Computed values

At the HSE06 hybrid DFT level, the In_P point defect near the Al$_{2}$O$_{3}$/In-terminated InP(001) heterointerface (4.7 Å into the InP from interface 2, the lower cation-terminated (001) face of InP against Al2O3, at a site bonded to 4 In) (remark: one site in one model; a metastable level; this method missed its lab check) shows an E(+2/+1) − E$_{V}$, with E$_{V}$ of InP of 0.56 eV, an energy from the +2/+1 defect transition level up to the InP CBM of 0.76 eV, a (+2/+1) charge transition level above the VBM of amorphous Al$_{2}$O$_{3}$ of 1.83 eV, an E$_{c}$ − E(+2/+1), amorphous Al$_{2}$O$_{3}$ of 3.61 eV, an E(+1/0) − E$_{V}$, with E$_{V}$ of InP of 0.51 eV and an energy from the +1/0 defect transition level up to the InP CBM of 0.81 eV.